| formula | case | method | remark | net growth per cycle (GPC) of Pt at 300 °C [atoms/nm²] |
|---|---|---|---|---|
| thermal ALD of platinum films on Pt(111) from Pt(CH2CHCH2)2, with N2O as the second reactant | doses: 10 Pa for 2 s then 100 Pa for 10 s, with 5 s purges | a mean-field microkinetic model on rev-vdW-DF2 (worse than guessing on published processes) | this model missed its lab check; the precursor already loosens a ligand as it lands; the model has no sink for the precursor's carbon, so any that stays limits growth; self-limited growth, with solid C favoured; growth that counts as self-limited may still rise with the dose | 10 |